First-principles data

[r2SCAN+rVV10] Ba3In2SnBi6 (P-3m1): lightness in the CIE L*a*b* color space = 82, CIELAB a* = 1, CIELAB yellow-blue coordinate b* = 2, chroma in the CIE L*a*b* colour space = 3
[r²SCAN] Ce2CoRu (Pmmn): lightness in the CIE L*a*b* color space = 77, CIELAB a* = 5, CIELAB yellow-blue coordinate b* = 5, chroma in the CIE L*a*b* colour space = 7
[r²SCAN] Ba2MgAu3Al4 (P-4m2): lightness in the CIE L*a*b* color space = 80, CIELAB a* = -2, CIELAB yellow-blue coordinate b* = 7, chroma in the CIE L*a*b* colour space = 7
[r²SCAN] MgAg₆Al₆ (P6/mmm): lightness in the CIE L*a*b* color space = 87, CIELAB a* = -2, CIELAB yellow-blue coordinate b* = -1, chroma in the CIE L*a*b* colour space = 2